Calculated properties

## NbO6TaTl2 (P4/mmm, #123), ε_[110] = +3%, uniaxial
PBE results
remark: doubtful: the gap is so narrow that the bands may be crossed or inverted
computed direct band gap: 0.048 eV

## BiAs5Se2Te7, sheet
LDA results
computed direct band gap: 0.611 eV